According to HISS, an O vacancy with added H and F near the interface of amorphous SiO2 on amorphous InGaZnO4 (3.3 angstroms inside the InGaZnO4 (amorphous) from interface 1) (remark: one site in one model; shallow levels aren't counted) has a stable charge state q for any E_F in the a-InGaZnO4 gap of 2 e.

According to HSE06 hybrid DFT, Ti_Al point defect close to the interface of amorphous Al2O3 on amorphous InGaZnO4 (0.5 Å from interface 2 in a-Al2O3, coordinated by 4 O) (remark: one site in one model; shallow levels aren't counted) has a stable charge state q for any E_F in the a-InGaZnO4 gap of 1 e.